First-principles data

La5Pb3S (space group P63/mcm, No. 193), substitutional gallium on the lead site, 1 out of 12 by HSE → substitution energy 0.81 eV
Zr5Pb3Te (space group P63/mcm), Hf substituting for Zr (8-fold site), 1 in 20 by r²SCAN → substitution energy 0.48 eV
Zr3GeO8 (space group I-42m, No. 121), substitutional iron on the germanium site, 1 out of 4 by r²SCAN → substitution energy 2.31 eV
NiSi (space group Pmmn, No. 59), substitutional indium on the silicon site, 1 out of 16 by HSE (remark: doubtful: it includes the strain energy of another functional's geometry) → substitution energy 1.55 eV
CdHg4Te5 (space group Cm, No. 8), substitutional gallium on the mercury site (site 2 of 2), 1 out of 12 by HSE (remark: doubtful) → substitution energy 0.26 eV
HfMo3Se2Te6 (space group P3m1), As substituting for Te (site 5 of 6), 1 in 24 by HSE (remark: doubtful: it includes the strain energy of another functional's geometry) → substitution energy 1.02 eV
cinnabar-type HgSe, substitutional silicon on the selenium site, 1 out of 12 by SevenNet-l3i5+D3(BJ) (machine-learned potential) → substitution energy 1.72 eV
CdI2-type ZrTe2, substitutional silver on the zirconium site, 1 out of 9 by LDA (remark: doubtful: it includes the strain energy of another functional's geometry) → substitution energy 3.89 eV